DFT results

1. Ba3CaAu [R-3m, No. 166], substitutional La on the Ca site, 1 in 7: GGA-PBEsol (remark: doubtful: two programs disagree under PBEsol) density of states within about 0.4 eV of the Fermi level 1.422 states/eV per atom
2. PbMn2Cl6(11-20) slab [P-31m, No. 162], 9.7 Å film: GGA-PBEsol surface energy 0.22 J/m2
3. AlIn5P2As3Sb [Pm, No. 6]: PET-OMAD-S (machine-learned potential) formation energy -0.20 eV/atom
4. ScSeS(1 0 0) slab [P-1, No. 2], 11.2 Å film: HSE mean distance to the nearest neighbour 2.444 Å, distance between the film's outermost nuclei 9.998 Å, shortest distance between two atoms 2.381 Å
5. BeZn2Hg2Te5 [Pm, No. 6]: LC-ωPBE median energy of the optical transitions 9.695 eV
6. MoAl5 [R-3c, No. 167], substitutional Fe on the Al site (next to 9 Al and 3 Mo), 3.33% Fe: GGA-PBEsol density of states within about 0.4 eV of the Fermi level 0.273 states/eV per atom, spin polarisation near the Fermi level -15.73 %, net spin moment of the cell 2.612 μB, largest spin moment on one atom 2.108 μB
7. Co2Ga3 [P-3m1, No. 164], neutral Co self-interstitial, 30-atom cell: r²SCAN largest shift of a host atom 0.147 Å
8. Ba2SrRuO6 [R-3, No. 148]: MS-PBEl (remark: not the ground state) density of states within about 0.4 eV of the Fermi level 0.352 states/eV per atom, spin polarisation near the Fermi level 96.14 %, largest spin moment on one atom 1.352 μB
9. In3Ga2P5 [I-4m2, No. 119]: GGA-PBEsol (remark: doubtful) static dielectric constant 14.2
10. LaPtGe3 [I4mm, No. 107]: GGA-PBEsol lowest optical phonon at the zone centre (negative if imaginary) 78.26 cm⁻¹
11. LaPdGeN [P4/nmm, No. 129], substitutional O on the N site, 1 in 8: HSE density of states within about 0.4 eV of the Fermi level 0.307 states/eV per atom
12. AuAlSe2 [C2/m, No. 12]: HSE lattice constant a 6.515 Å, lattice constant b 3.762 Å, lattice constant c 7.814 Å, density 6.896 g/cm³, mean distance to the nearest neighbour 2.450 Å, mean distance from Se to its 4 nearest neighbours 2.516 Å
13. Pd5SnSe2, Ni substituting for Pd (10-fold site) in a sheet, 1 in 20: HISS (remark: doubtful) work function 5.46 eV
14. MgPd2Zn [I4/mmm], neutral N interstitial, 32-atom cell: GGA-PBEsol density of states within about 0.4 eV of the Fermi level 0.249 states/eV per atom
15. AcHO2(1 0 0) slab [P21, No. 4], 8.5 Å film: r²SCAN surface energy 0.56 J/m2
16. SrCoRuGe2 [I-4m2, No. 119]: GGA-PBEsol density of states within about 0.4 eV of the Fermi level 0.545 states/eV per atom